| Crystal | System | Method | Remark | Result |
|---|---|---|---|---|
| near-interface Si dangling bond with two O and one Si back-bonds at SiO2 on Si(111) | 1.4 Å into the amorphous SiO2 from interface 1, total charge 0, reaction: Si• + HF → Si-F + H | r2SCAN + harmonic transition-state theory | one path at one site in one model; the released atom ends up bonded, not free; only H's modes are counted, with one too many at the saddle; no tunnelling; not checked against measurements | kinetic isotope effect on the forward rate, hydrogen over deuterium (at 125 °C) 1.1; kinetic isotope effect on the forward rate, hydrogen over deuterium (at 400 °C) 1.1 |
| regular Al-O bond near the interface of Al2O3-covered In0.5Ga0.5As(001) (As-terminated) | 1.7 Å into the amorphous Al2O3 from interface 1, the upper As-terminated (001) face of In0.5Ga0.5As against Al2O3, total charge 0, reaction: Al-O + H2 → Al-H + H-O | r2SCAN + harmonic transition-state theory | one path at one site in one model; may include a change elsewhere in the stack; only H's modes are counted; no tunnelling; not checked against measurements | kinetic isotope effect on the forward rate, hydrogen over deuterium (at 125 °C) 1.9; kinetic isotope effect on the forward rate, hydrogen over deuterium (at 400 °C) 1.9; kinetic isotope effect on the reverse rate, hydrogen over deuterium (at 125 °C) 3.6; kinetic isotope effect on the reverse rate, hydrogen over deuterium (at 400 °C) 2.3 |
| vacant O site near the boundary between non-crystalline La2O3 and non-crystalline HfO2 | 5.7 Å into the amorphous La2O3 from interface 1, total charge +1, reaction: H in the O vacancy → the vacancy + H on a nearby anion | r2SCAN + harmonic transition-state theory | one path at one site in one model; may include a change elsewhere in the stack; a lower spin state wasn't relaxed; only H's modes are counted; no tunnelling; not checked against measurements | kinetic isotope effect on the forward rate, hydrogen over deuterium (at 125 °C) 1.6; kinetic isotope effect on the forward rate, hydrogen over deuterium (at 400 °C) 1.5; kinetic isotope effect on the reverse rate, hydrogen over deuterium (at 125 °C) 4.0; kinetic isotope effect on the reverse rate, hydrogen over deuterium (at 400 °C) 2.3 |
| normal Al-O bond in the near-interface region of SiO2 on the polar faces of Al0.25Ga0.75N | 0.1 Å into the amorphous SiO2 from interface 1, the metal face, (0001), of Al0.25Ga0.75N against SiO2, total charge 0, reaction: Al-O + H2 → Al-H + H-O | r2SCAN + harmonic transition-state theory | one path at one site in one model; the reactants have a lower arrangement; only H's modes are counted; no tunnelling; not checked against measurements | kinetic isotope effect on the forward rate, hydrogen over deuterium (at 125 °C) 1.8; kinetic isotope effect on the forward rate, hydrogen over deuterium (at 400 °C) 1.8 |
| ordinary bond between two As atoms in the near-interface region of Al2O3 on (001)-oriented, As-terminated GaAs | 1.5 Å into the GaAs from interface 2, the lower As-terminated (001) face of GaAs against Al2O3, total charge 0, reaction: As-As + H2O → As-OH + H-As | r2SCAN + harmonic transition-state theory | one path at one site in one model; may include a change elsewhere in the stack; more than one step, with one saddle converged; only H's modes are counted, with one too many at the saddle; no tunnelling; not checked against measurements | kinetic isotope effect on the forward rate, hydrogen over deuterium (at 125 °C) 2.7; kinetic isotope effect on the forward rate, hydrogen over deuterium (at 400 °C) 1.7; kinetic isotope effect on the reverse rate, hydrogen over deuterium (at 125 °C) 1.3; kinetic isotope effect on the reverse rate, hydrogen over deuterium (at 400 °C) 1.1 |
| a regular Si-O bond near the interface of orthorhombic HfO2(100) on amorphous SiO2 | 0.6 Å into the amorphous SiO2 from interface 1, total charge 0, reaction: among the atoms of Si-O + H2O, a step that breaks Hf-O, Hf-O and O-H and forms Hf-O and O-H | r2SCAN + harmonic transition-state theory | one path at one site in one model; a more direct path may be much lower; only H's modes are counted, with one too many at the saddle; no tunnelling; not checked against measurements | kinetic isotope effect on the forward rate, hydrogen over deuterium (at 125 °C) 2.1; kinetic isotope effect on the forward rate, hydrogen over deuterium (at 400 °C) 1.5; kinetic isotope effect on the reverse rate, hydrogen over deuterium (at 125 °C) 1.6; kinetic isotope effect on the reverse rate, hydrogen over deuterium (at 400 °C) 1.3 |
| regular Si-Si bond near the SiO2/relaxed Si0.5Ge0.5(001) interface | 0.7 Å into the Si0.5Ge0.5 from interface 2, total charge 0, reaction: Si-Si + H2 → Si-H + H-Si | r2SCAN + harmonic transition-state theory | one path at one site in one model; only H's modes are counted; no tunnelling; not checked against measurements | kinetic isotope effect on the forward rate, hydrogen over deuterium (at 125 °C) 2.4; kinetic isotope effect on the forward rate, hydrogen over deuterium (at 400 °C) 2.2; kinetic isotope effect on the reverse rate, hydrogen over deuterium (at 125 °C) 2.1; kinetic isotope effect on the reverse rate, hydrogen over deuterium (at 400 °C) 1.7 |
| Si dangling bond back-bonded to two Si and one O near the HfO2/Si(001) interface | 0.4 Å into the Si from interface 1, the upper (001) face of Si against HfO2, total charge 0, reaction: Si-H + NH3 → Si-NH2 + H2 | r2SCAN + harmonic transition-state theory | one path at one site in one model; only H's modes are counted; no tunnelling; not checked against measurements | kinetic isotope effect on the forward rate, hydrogen over deuterium (at 125 °C) 2.3; kinetic isotope effect on the forward rate, hydrogen over deuterium (at 400 °C) 1.8 |
| O vacancy (V_O) near the interface in La-doped HfO2 on SiO2 on Si(001) | 0.3 Å into the amorphous SiO2 from interface 3, the second interface of SiO2 with HfO2, total charge 0, reaction: the O vacancy + H2 → 2 H on its cations | r2SCAN + harmonic transition-state theory | one path at one site in one model; only H's modes are counted; no tunnelling; not checked against measurements | kinetic isotope effect on the forward rate, hydrogen over deuterium (at 125 °C) 2.0; kinetic isotope effect on the forward rate, hydrogen over deuterium (at 400 °C) 1.9; kinetic isotope effect on the reverse rate, hydrogen over deuterium (at 125 °C) 1.5; kinetic isotope effect on the reverse rate, hydrogen over deuterium (at 400 °C) 1.4 |
| an O vacancy near the interface of HfO2/SiO2 on Si0.5Ge0.5(001) strained to Si | 1.1 Å into the amorphous SiO2 from interface 1, the upper (001) face of Si0.5Ge0.5 against SiO2, total charge 0, reaction: Si-Si + H2O → Si-OH + H-Si | r2SCAN + harmonic transition-state theory | one path at one site in one model; may include a change elsewhere in the stack; only H's modes are counted, with one too many at the saddle; no tunnelling; not checked against measurements | kinetic isotope effect on the forward rate, hydrogen over deuterium (at 125 °C) 1.4; kinetic isotope effect on the forward rate, hydrogen over deuterium (at 400 °C) 1.2; kinetic isotope effect on the reverse rate, hydrogen over deuterium (at 125 °C) 0.6; kinetic isotope effect on the reverse rate, hydrogen over deuterium (at 400 °C) 0.8 |
| O dangling bond with two Al back bonds close to the interface of amorphous Al2O3 on monolayer MoS2 | 1.7 Å into the amorphous Al2O3 from interface 1, total charge 0, reaction: O-H + H′2 → O-H′ + HH′ | r2SCAN+rVV10 + harmonic transition-state theory | one path at one site in one model; an end point may not be fully relaxed; more than one step, with one saddle converged; the path dips below its start; only H's modes are counted; no tunnelling; not checked against measurements | kinetic isotope effect on the forward rate, hydrogen over deuterium (at 125 °C) 4.4; kinetic isotope effect on the forward rate, hydrogen over deuterium (at 400 °C) 3.2 |